Simulation summary

The band of the Ru-O stretch of O bonded to C and Ru (mixed with the skeletal bend at Ru bonded to four O; one mode per cell) at the reacting site after the step O-Ru(C5H5)* + HCOOH → O-Ru(O2CH)* + CpH (earlier: RuCp2 binds at O-H and loses Cp as CpH) on α-cristobalite SiO2(101) with 4.9 single silanols per nm² (1.6 nm² cell) was studied in rev-vdW-DF2 (remark: the product may have lower forms), where its mean bond distance of the stretching bonds equals 2.058 Å. Within r2SCAN, an O atom (bonded to 2 In and 1 Ga; to 2 In and 2 Ga without the defect; 3.25 Å from the defect) at interstitial H (charge +1; as a hydroxyl; nearest metals In at 2.6 Å, Ga at 2.6 Å, In at 2.7 Å, In at 2.8 Å and In at 3.5 Å) in amorphous indium gallium oxide with an atomic In:Ga ratio of 2:1 (remark: not checked against measurements; a learned potential made the glass; without the cell's charged background, about 0.2 eV higher per unit of positive charge; with the core hole its sign may differ) is found to have an initial-state O 1s binding energy relative to the average for oxygen in the defect-free film of 0.25 eV and an initial-state oxygen 1s core-electron binding energy minus that of the same atom without the defect of 0.12 eV. The ligand transfer O* + BF3 → O-BF2* + F*, which hands F to a top Al atom (originally bonded to 3 O) on bare α-Al2O3(0001) (1.37 nm² cell) was studied in r²SCAN+rVV10 (remark: not checked against measurements), where its activation energy from the adsorbed state equals 0.06 eV, its E$_{TS}$ relative to the separated reactants equals -1.73 eV and its overall barrier (largest rise from any state to a later one) equals 0.06 eV. the reaction AlH3(N(CH3)3)* → AlH3* + N(CH3)3* on Al/Cu-terminated θ-CuAl2(101) was studied in RPBE//rev-vdW-DF2 (remark: this method puts whole depositions too far uphill; a bond is so stretched that an adsorbate may be little more than its pieces), where its ΔE$_{rxn}$ (species adsorbed separately) equals -0.02 eV. Within r²SCAN on HSE06 geometries, the Zr$_\text{Al}$–v$_\text{Al}$ complex in aluminium nitride (AlN) (charge 0, spin 1, about Cs symmetry, nucleus: Zr with 5 N at 1.95 to 2.57 Å, part of the defect, 4.27 Å from the atom with the most spin) (remark: the sign means little, as η is near 1) is found to have a quadrupolar coupling constant of ⁹¹Zr of -37.5 MHz. Within r²SCAN+rVV10, the reaction O-H* + InCp → O-In* + CpH (first ligand exchange) on hydroxylated monoclinic-phase HfO$_2$($\bar{1}$11) at 2.3 terminal plus 2.3 bridging OH per nm² (1.31 nm² supercell) (remark: other bonds change too) is found to have a d(In–O) of the new bond in the product of 2.20 Å. An O atom (bonded to 2 In and 2 Ga; 2.71 Å from the defect) at an O vacancy holding two H (charge 0; as two H on metals; the missing O was bonded to 2 In, 1 Ga and 1 Zn; nearest metals Zn at 1.7 Å, Ga at 2.0 Å, In at 2.8 Å, In at 2.8 Å and In at 3.2 Å) in a-In–Ga–Zn–O with cation ratio In:Ga:Zn = 3:2:1 was studied in LAK on r²SCAN geometries (remark: such values missed their lab check; a learned potential made the glass; includes a lasting rearrangement of the glass), where its ¹⁷O quadrupolar coupling constant C_Q equals 3.72 MHz. Within r2SCAN, interstitial Na in W2C (P-31m) (remark: not checked against measurements) is found to have a heat of solution of Na from bulk sodium of 6.27 eV. Within PBEsol, O-doped Σ5 (310)[001] symmetric tilt grain boundary in fcc Al (solute coverage of 0.99 nm⁻²) (remark: the same calculation in r2SCAN missed its lab check) is found to have a most negative segregation energy among the sites, from the most stable site in bulk Al (negative = attractive) of -0.13 eV. neutral Si–N hydrolysis of SiF₃-NHSi(OH)₃ (Si3N4 cluster model) in water (extra explicit H2O: 3, medium: pure water, mechanism: associative) was studied in ωB97M-V/C-PCM//B3LYP-D4 (remark: this method missed its lab check), where its Gibbs free energy of the reactant complex relative to the separated reactants at 25 °C equals 8.7 kJ mol⁻¹, its Gibbs energy of activation Δ‡G for TS1 measured from the isolated reactants (formation of the Si-O bond, 25 °C) equals 21.6 kJ mol⁻¹, its free energy of intermediate 1 (adduct) at 25 °C with respect to the separated reactants equals 7.9 kJ mol⁻¹, its Gibbs free energy change from the separated reactants to the second intermediate, an adduct, at 25 °C equals 20.8 kJ mol⁻¹, its relative Gibbs energy of the third transition state (hydrogen transfer, 25 °C, separated reactants = 0) equals 25.9 kJ mol⁻¹ and its Gibbs free energy change for forming the third intermediate (adduct) from the isolated reactants at 25 °C equals -12.5 kJ mol⁻¹. the reaction Ru(CH2CHCHCH2)(PhEt)* → Ru(CH2CHCHCH2)* + PhEt* on Ru(10-15) precovered with 5.9 NH per nm² (1.69 nm² cell, PhEt: ethylbenzene) was studied in RPBE//rev-vdW-DF2 (remark: the barrier may be far too high, as the path may not begin at the reactant's lowest pose; the layer rearranges into a higher form than its reference, and a lower one may exist; the search may have missed a lower arrangement of the layer; the clean surface's value is doubtful), where its change in apparent activation energy relative to the clean surface, both measured from the gas phase equals 2.44 eV. Within LAK with a full core hole on r²SCAN geometries, an O atom (neighbours Ga at 1.83 Å (which has 5 O), Zn at 1.96 Å (4 O), Zn at 1.98 Å (4 O)) in amorphous gallium zinc oxide with an atomic Ga:Zn ratio of 1:1 (defect-free, melt-quenched sample 3, broadened by 1 eV, energy scale aligned to the experimental peak of ZnO) (remark: not checked against measurements; a learned potential made the glass) is found to have an O K-edge σ$_{abs}$ at peak 1 of 4 of 0.81 Mb, a X-ray absorption cross-section σ at the 2nd of 4 O K-edge peaks of 0.84 Mb, an O K-edge XAS peak height (absolute cross section, 3rd of 4 peaks) of 1.04 Mb and an O K-edge XAS peak cross-section (peak 4 of 4) of 0.35 Mb.